Calculated properties

formula & symmetry & functional & result \\
\hline
PuK2Br2Cl4 & C2/m, #12 & HSE06 & theoretical direct gap E_g^dir 2.61 eV \\
CaOHAt & C2/m, #12 & r2SCAN & DOS effective mass m*_DOS (holes) 1.6 m_e; effective DOS N_v (T = 300 K) 5.3e+19 per cm³; energy offset between the first and second valence bands 0.31 eV \\